Simulation summary

| compound | symmetry | method | shear modulus [GPa] | Young's modulus [GPa] |
|---|---|---|---|---|
| cubic ZrMgF₆ | - | r²SCAN | 39 | 102 |
| antiperovskite Ca₃SbN | - | r2SCAN+rVV10 | 56 | 130 |
| Ga₃Ta₅ | No. 140 | r²SCAN | 110 | 278 |
| Ga₄Ni₉Mn₃ | No. 123 | r²SCAN | 70 | 186 |